Simulation summary

Compound, Case, Functional, Remark, Absolute difference in E_vac between the top and bottom surfaces [eV], "IE shift vs. bare film (from bulk Ev, avg. of both faces) [eV]"
a free-standing (112) film of 8 cation layers cut from tetragonal (P42/nmc) ZrO2, "indexed on a 3.6 × 3.6 × 5.2 Å cell, with 2 H2O taken up on each face per 37 Å² cell", r2SCAN+rVV10, not checked against measurements; it may have no barrier to the lower form; sensitive to the arrangement of H; only metastable, 0.00, 0.72